| Formula | Symmetry | System | Functional | Remark | Result |
|---|---|---|---|---|---|
| MgZn6Se7 | R3m | -0.8% biaxial strain in the (0001) plane | PBE | - | hole mass (harmonic mean over directions) 0.270 m_e; energy relative to the unstrained cell 1.250 meV/atom; mean in-plane stress, positive in tension -0.923 GPa |
| tetragonal Al2As7B3Ga2 | I-4m2 | +2.4% uniaxial strain along [100] | PBEsol | - | hole mass (harmonic mean over directions) 0.195 m_e; energy relative to the unstrained cell 4.848 meV/atom; uniaxial stress, positive in tension 3.428 GPa |
| Ge2SiN4 | Pm | -1% uniaxial strain along [010] | PBE+D3(BJ) | doubtful | hole mass (harmonic mean over directions) 1.648 m_e |
| ScAl5N6 | R3 | +3% biaxial strain in the (11-20) plane, other dimensions held | LDA | doubtful | hole mass (harmonic mean over directions) 2.181 m_e |
| orthorhombic InNbO4 | Cmmm | - | mBJ | - | hole mass (harmonic mean over directions) 2.241 m_e |
| monoclinic CuLaSTe | P2_1/c | -0.75% biaxial strain in the (010) plane | PBEsol | - | hole mass (harmonic mean over directions) 0.259 m_e; energy relative to the unstrained cell 1.070 meV/atom; mean in-plane stress, positive in tension -0.947 GPa |
| orthorhombic O5Ta2 | Pmmn | -0.5% biaxial strain in the (100) plane | r2SCAN+D3(BJ) | - | hole mass (harmonic mean over directions) 2.218 m_e |
| S2Sn | - | 2D sheet | LDA | - | hole mass (harmonic mean over directions) 0.437 m_e; mean in-plane Young's modulus of the sheet 92.93 N/m |
| Ba8P4OH2 | I4/mmm | - | revPBE+D3(BJ) | - | hole mass (harmonic mean over directions) 0.333 m_e |
| orthorhombic ordered Hf0.25Zr0.75O2 | C222 | +1.5% biaxial strain in the (001) plane | PBE | doubtful | hole mass (harmonic mean over directions) 2.048 m_e |
| orthorhombic AsIn3P2 | Imm2 | - | PBEsol | doubtful: the gap is so narrow that the bands may be inverted | hole mass (harmonic mean over directions) 0.055 m_e |
| monoclinic GeN4SiZn2 | P2_1 | +1.5% biaxial strain in the (001) plane | PBEsol | doubtful | hole mass (harmonic mean over directions) 0.726 m_e |